Relaxed structures from a DFT study of a vacancy of Te next to interstitial H in CdTe (F-43m)

They can include metastable forms, forms that only their symmetry keeps from distorting, and reference structures, such as a clean host or a free molecule. Many lattices were held, and may come from another functional. Learned potentials proposed many of the starting structures, and made any amorphous part.

A supercell with the defect (32 Cd, 1 H and 31 Te atoms, charge +1), relaxed in r2SCAN:
64
Lattice="0 0 13.1147 0 13.1149 0 -13.1149 0 0" pbc="T T T"
Cd -9.918 3.25 0.041
Cd -3.253 3.261 0.03
Cd -13.084 0.095 0.09
Te -4.925 1.634 1.641
Te -8.147 4.875 1.605
Te -11.524 8.231 1.608
Te -4.97 8.241 1.598
Te -8.241 11.503 1.646
Te -1.626 11.49 1.636
Te -1.636 4.945 1.668
Te -11.589 1.841 1.841
Cd -9.433 6.962 2.877
Cd -9.915 0.045 3.237
Cd -3.315 6.632 3.208
Cd -3.252 0.033 3.263
Cd -6.487 3.313 3.31
Cd -6.545 9.916 3.278
Cd -0.025 9.871 3.308
Cd -0.062 3.62 3.617
Te -8.143 1.593 4.878
H -12.553 4.916 4.923
Te -4.844 4.919 4.92
Te -1.636 8.171 4.894
Te -11.464 11.477 4.918
Te -4.856 11.475 4.923
Te -1.641 1.669 4.951
Te -8.147 8.234 4.963
Cd -0.062 6.222 6.22
Cd -6.488 6.529 6.525
Cd -0.024 13.088 6.523
Cd -3.328 3.214 6.625
Cd -9.917 9.798 6.588
Cd -3.254 9.808 6.578
Cd -6.546 13.039 6.564
Cd -9.415 2.87 6.968
Te -11.589 7.998 7.998
Te -11.523 1.61 8.229
Te -4.97 1.593 8.247
Te -1.64 4.889 8.17
Te -8.143 4.961 8.245
Te -4.926 8.198 8.205
Te -8.245 11.443 8.197
Te -1.623 11.462 8.204
Cd -13.084 9.749 9.744
Cd -9.916 6.601 9.794
Cd -3.252 6.576 9.806
Cd -6.578 9.843 9.838
Cd -6.546 3.275 9.915
Cd -0.024 3.316 9.865
Cd -9.861 13.08 9.873
Cd -3.267 13.101 9.853
Te -8.246 1.642 11.51
Te -1.622 1.635 11.491
Te -11.465 4.921 11.477
Te -4.856 4.916 11.48
Te -8.241 8.192 11.451
Te -1.626 8.203 11.464
Te -11.547 11.478 11.476
Te -4.934 11.477 11.477
Cd -6.545 6.561 13.039
Cd -6.578 0.001 13.111
Cd -0.026 6.532 13.083
Cd -9.859 9.882 13.072
Cd -3.272 9.858 13.095

A supercell with the defect (32 Cd, 1 H and 31 Te atoms, charge +1), relaxed in HSE06:
64
Lattice="0 0 13.1147 0 13.1149 0 -13.1149 0 0" pbc="T T T"
Cd -6.573 0.004 0
Cd -9.916 3.255 0.042
Cd -3.254 3.266 0.028
Cd -13.088 0.093 0.089
Te -4.92 1.638 1.643
Te -8.145 4.88 1.604
Te -11.514 8.237 1.602
Te -4.966 8.241 1.598
Te -8.239 11.507 1.646
Te -1.627 11.491 1.638
Te -1.638 4.952 1.664
Te -11.586 1.839 1.838
Cd -9.438 6.957 2.882
Cd -9.914 0.045 3.243
Cd -3.317 6.627 3.212
Cd -3.254 0.031 3.268
Cd -6.489 3.311 3.308
Cd -6.543 9.915 3.273
Cd -0.02 9.869 3.302
Cd -0.078 3.61 3.608
Te -8.141 1.594 4.882
H -12.577 4.917 4.923
Te -4.851 4.919 4.92
Te -1.638 8.176 4.887
Te -11.467 11.477 4.918
Te -4.862 11.475 4.922
Te -1.643 1.665 4.956
Te -8.145 8.235 4.959
Cd -0.078 6.231 6.229
Cd -6.49 6.531 6.528
Cd -0.019 13.09 6.529
Cd -3.329 3.216 6.624
Cd -9.915 9.797 6.584
Cd -3.254 9.811 6.573
Cd -6.544 13.039 6.568
Cd -9.421 2.875 6.963
Te -11.586 8.001 8
Te -11.513 1.604 8.235
Te -4.967 1.593 8.246
Te -1.643 4.883 8.175
Te -8.142 4.957 8.245
Te -4.92 8.196 8.201
Te -8.243 11.441 8.196
Te -1.624 11.462 8.202
Cd -13.088 9.75 9.745
Cd -9.914 6.596 9.793
Cd -3.254 6.572 9.809
Cd -6.573 9.839 9.835
Cd -6.544 3.271 9.914
Cd -0.019 3.31 9.864
Cd -9.853 13.073 9.881
Cd -3.266 13.099 9.855
Te -8.239 8.192 11.446
Te -8.243 1.643 11.513
Te -1.624 1.637 11.491
Te -11.467 4.921 11.477
Te -4.862 4.916 11.479
Te -1.627 8.201 11.463
Te -11.548 11.478 11.476
Te -4.935 11.476 11.477
Cd -6.543 6.565 13.039
Cd -0.02 6.538 13.085
Cd -9.851 9.889 13.064
Cd -3.27 9.859 13.095

A supercell with the defect (32 Cd, 1 H and 31 Te atoms, charge +1), relaxed in PBEsol:
64
Lattice="0 0 13.1147 0 13.1149 0 -13.1149 0 0" pbc="T T T"
Cd -6.568 0.003 0
Cd -9.916 3.256 0.046
Cd -3.258 3.264 0.02
Cd -13.084 0.092 0.086
Te -4.917 1.637 1.644
Te -8.133 4.881 1.596
Te -1.648 4.96 1.645
Te -4.964 8.243 1.596
Te -11.508 8.25 1.589
Te -8.234 11.511 1.647
Te -1.625 11.491 1.636
Te -11.593 1.839 1.836
Cd -9.403 6.991 2.847
Cd -9.913 0.052 3.24
Cd -3.316 6.63 3.21
Cd -3.257 0.024 3.266
Cd -6.487 3.312 3.31
Cd -6.541 9.917 3.269
Cd -0.011 9.875 3.296
Cd -0.13 3.603 3.598
Te -8.128 1.582 4.885
H -12.686 4.916 4.922
Te -4.844 4.918 4.921
Te -1.648 8.194 4.879
Te -11.461 11.478 4.918
Te -4.862 11.475 4.923
Te -1.654 1.648 4.965
Te -8.134 8.242 4.958
Cd -0.13 6.24 6.237
Cd -6.488 6.528 6.527
Cd -0.011 13.087 6.533
Cd -3.332 3.213 6.626
Cd -9.916 9.793 6.583
Cd -3.258 9.819 6.575
Cd -6.542 13.035 6.574
Cd -9.384 2.841 6.997
Te -11.593 8.002 8
Te -11.505 1.591 8.248
Te -1.654 4.874 8.191
Te -4.917 8.195 8.201
Te -8.239 11.433 8.198
Te -1.621 11.462 8.205
Te -4.965 1.588 8.251
Te -8.129 4.953 8.257
Cd -13.084 9.753 9.747
Cd -9.914 6.599 9.787
Cd -3.257 6.573 9.815
Cd -6.568 9.838 9.835
Cd -6.542 3.265 9.919
Cd -0.01 3.306 9.867
Cd -9.841 13.069 9.885
Cd -3.264 13.099 9.855
Te -8.234 8.193 11.443
Te -8.239 1.641 11.52
Te -1.621 1.635 11.491
Te -11.461 4.922 11.476
Te -4.862 4.916 11.479
Te -1.625 8.204 11.463
Te -11.541 11.479 11.475
Te -4.93 11.476 11.478
Cd -6.541 6.569 13.037
Cd -0.012 6.544 13.079
Cd -9.84 9.894 13.06
Cd -3.268 9.859 13.095

A supercell with the defect (32 Cd, 1 H and 31 Te atoms, charge +1), relaxed in RPBE:
64
Lattice="0 0 13.1147 0 13.1149 0 -13.1149 0 0" pbc="T T T"
Cd -9.919 3.237 0.036
Cd -3.254 3.256 0.04
Cd -13.088 0.091 0.087
Te -4.939 1.633 1.641
Te -8.167 4.86 1.623
Te -11.551 8.22 1.619
Te -4.98 8.233 1.606
Te -8.24 11.49 1.645
Te -1.629 11.486 1.638
Te -1.615 4.919 1.69
Te -11.595 1.841 1.841
Cd -9.501 6.908 2.931
Cd -9.914 0.04 3.219
Cd -3.294 6.639 3.2
Cd -3.251 0.043 3.26
Cd -6.481 3.325 3.322
Cd -6.558 9.901 3.298
Cd -0.037 9.869 3.325
Cd -13.089 3.637 3.637
Te -8.163 1.61 4.863
Te -1.622 1.692 4.929
H -12.386 4.916 4.923
Te -4.817 4.919 4.92
Te -1.615 8.149 4.92
Te -11.456 11.477 4.916
Te -4.853 11.475 4.924
Te -8.167 8.217 4.979
Cd -13.089 6.202 6.202
Cd -6.481 6.516 6.514
Cd -6.562 13.051 6.547
Cd -0.034 13.089 6.504
Cd -3.315 3.204 6.635
Cd -9.919 9.803 6.602
Cd -3.254 9.799 6.584
Cd -9.482 2.93 6.908
Te -11.595 7.998 7.997
Te -1.623 4.909 8.147
Te -11.548 1.627 8.211
Te -4.982 1.596 8.243
Te -8.163 4.976 8.229
Te -4.939 8.197 8.206
Te -8.248 11.454 8.197
Te -1.623 11.466 8.201
Cd -13.088 9.752 9.748
Cd -9.914 6.62 9.799
Cd -3.251 6.579 9.796
Cd -6.586 9.848 9.843
Cd -3.271 13.108 9.846
Cd -6.562 3.293 9.903
Cd -0.033 3.335 9.864
Cd -9.878 13.1 9.854
Te -8.248 1.641 11.5
Te -1.623 1.638 11.488
Te -11.456 4.923 11.477
Te -4.853 4.915 11.479
Te -8.24 8.194 11.464
Te -1.629 8.201 11.468
Te -11.548 11.48 11.474
Te -4.93 11.477 11.476
Cd -6.559 6.541 13.053
Cd -0.038 6.514 13.084
Cd -9.877 9.869 13.086
Cd -3.281 9.851 13.103
Cd -6.586 13.11 13.105
